Formula & Symmetry & System & Method & Remark & Result \\
\hline
NaNCO & R3m & neutral vacancy on the N sublattice (VN), supercell of 52 atoms & r²SCAN+D4 & - & cell spin magnetic moment 1 μB; largest atomic spin magnetic moment 0.176 μB \\
gamma-Ge$_{3}$N$_{4}$ & - & In incorporated on the Ge sublattice (InGe) (4-fold site), with 16.7% indium & DFT (PBEsol) & - & cell spin magnetic moment 0.999 μB; largest atomic spin magnetic moment 0.140 μB \\
GeSi$_{2}$N$_{4}$ & Cc & neutral N on the Ge site (NGe), supercell of 28 atoms & PBE+D2 & - & cell spin magnetic moment 1 μB; largest atomic spin magnetic moment 0.165 μB \\
Al$_{4}$P$_{3}$As & I$\bar{4}$2m & Ge incorporated on the As sublattice (GeAs), -0.5% (001) epitaxial strain, dopant fraction 1/4 & hybrid DFT (HSE06) & doubtful & cell spin magnetic moment 1 μB \\
GaAl$_{7}$As$_{8}$ & P$\bar{4}$m2 & Si incorporated on the Al sublattice (SiAl) (site 3 of 3), on 1 of 14 sublattice sites & DFT (r2SCAN) & doubtful & cell spin magnetic moment 0.281 μB; largest atomic spin magnetic moment 0.028 μB \\
Cu3Au-type MnNi$_{3}$ & - & neutral C in an interstitial position ($\mathrm{C_{i}}$), supercell of 32 atoms & DFT (PBEsol) & - & cell spin magnetic moment 36.08 μB; largest atomic spin magnetic moment 3.069 μB \\
Mg$_{2}$SnSiN$_{4}$ & I$\bar{4}$ & Al incorporated on the Sn sublattice (AlSn), on 1 of 4 sublattice sites & hybrid DFT (HSE06) & doubtful & cell spin magnetic moment 0.499 μB; largest atomic spin magnetic moment 0.036 μB \\
Ge$_{3}$Si$_{3}$N$_{8}$ & P$\bar{6}$ & Sb incorporated on the Ge sublattice (SbGe), with 11.1% antimony & DFT (PBE) & doubtful: the moment doesn't fit the electron count, so bands are partly filled on this k-mesh & cell spin magnetic moment 0.888 μB; largest atomic spin magnetic moment 0.175 μB \\